Q: What does DFT-PBEsol give for the band of the rock of SiH2 bonded to Cl and Si (mixed with the motion of the slab's own bonds; Si-Cl stretch of Cl bonded to Si; one mode per cell) at the reacting site after the step SiH2Cl2(g) → SiH2Cl* + Cl* (at two bonded surface atoms (bare Si and bare Si)) on otherwise H-covered Si(110) (1.3 nm² cell) (remark: not checked against measurements; the product may have lower forms; rough, from few k-points)?
A: The infrared intensity (per cell, summed over both in-plane directions) is 5.1 km/mol.

Q: What does r2SCAN+rVV10 give for the band of the bend of CH bonded to two C and Hf (mixed with the C-C stretch of CH bonded to two C and Hf; the 4th highest in wavenumber of 8 such; 3 modes per cell) at the reacting site after the step O-H* + Hf(MeCp)2Me(OMe) → O-Hf(MeCp)2(OMe)* + CH4 on hydroxylated α-Al₂O₃(0001) with a bridging OH density of 15.3 nm⁻² (1.4 nm² cell) (remark: not checked against measurements; the product may have lower forms)?
A: The infrared intensity (per cell, field normal to the surface) is 4.3 km/mol.

Task: estimate the rev-vdW-DF2 result for the band of the antisymmetric N-H stretch of hydrogen-bonded NH2 bonded to Hf and Si (one mode per cell) at the reacting site after the step N-H* + Hf(OMe)4 → N-Hf(OMe)3* + MeOH on β-Si₃N₄(0001) functionalized with NH₂ at 6.0/nm² and NH at 6.0/nm² (1.5 nm² cell) (remark: not checked against measurements; the product may have lower forms).
Answer: infrared intensity (per cell, field normal to the surface) 19 km/mol

Task: estimate the rev-vdW-DF2 result for the band of the Si-O stretch of OH bonded to Hf and Si (mixed with the motion of the slab's own bonds; one mode per cell) at the reacting site after the step O-HfCl3* + H2O → O-HfCl2(OH)* + HCl (earlier: HfCl4 binds at O-H and loses Cl as HCl) on α-cristobalite SiO2(101) with 4.9 single silanols per nm² (1.6 nm² cell) (remark: not checked against measurements; the product may have lower forms).
Answer: infrared intensity (per cell, field normal to the surface) 27 km/mol

Task: estimate the rev-vdW-DF2 result for the band of the umbrella of CH3 bonded to Si (3 modes per cell) at the reacting site after the step O-H* + SiMe3(NMe2) → O-SiMe3* + HNMe2 on hydroxylated monoclinic HfO2(001), with 7.6 bridging OH per nm² (1.1 nm² cell) (remark: not checked against measurements; the product may have lower forms).
Answer: infrared intensity (per cell, field normal to the surface) 17 km/mol

Task: estimate the DFT-PBEsol result for the band of the O-H stretch of hydrogen-bonded OH2 bonded to Ga (the 4th highest in wavenumber of 5 such; 2 modes per cell) on GaN(0001) with 0.75 ML OH and 0.25 ML H₂O on the top-layer Ga atoms (1.0 nm² cell) (remark: not checked against measurements; the slab has an unscreened polarization field; rough, from few k-points).
Answer: infrared intensity (per cell, summed over both in-plane directions) 4100 km/mol

Q: What does r2SCAN+rVV10 give for the band of the bend of OH bonded to Hf and In (the lower in wavenumber of 2 such; one mode per cell) at the reacting site after the step O-H* + HfCl4 → O-HfCl3* + HCl on hydroxylated bixbyite In₂O₃(111) surface with 3.4 bridging OH/nm² (1.8 nm² cell) (remark: not checked against measurements; the product may have lower forms)?
A: The infrared intensity (per cell, field normal to the surface) is 0.1 km/mol.

Q: What does rev-vdW-DF2 give for the band of the O-H stretch of weakly hydrogen-bonded OH bonded to Al (the lower in wavenumber of 2 such; 5 modes per cell) on AlN(0001), with OH on three in four of the top Al atoms and H2O on the rest (1.0 nm² cell) (remark: not checked against measurements; the slab has an unscreened polarization field)?
A: The infrared intensity (per cell, field normal to the surface) is 31 km/mol.